Calculated properties

| formula | symmetry | case | method | calculated band gap after filling with hydrogen [eV] |
|---|---|---|---|---|
| RhLaN | No. 123 | element: H | DFT (r2SCAN) | 0.00 |
| MnHf | No. 221 | element: H | DFT (r2SCAN) | 0.00 |